Simulation summary

rhombohedral Ti3Mo3Al2 [R32, no. 155] by PET-OMat-S (machine-learned potential) => stiffness matrix element C44 74.20 GPa, Poisson's ratio (Voigt–Reuss–Hill average) 0.318, polycrystalline longitudinal sound velocity 6.032 km s⁻¹, shear sound speed (polycrystalline) 3.115 km s⁻¹, θD from the mean sound velocity 413.5 K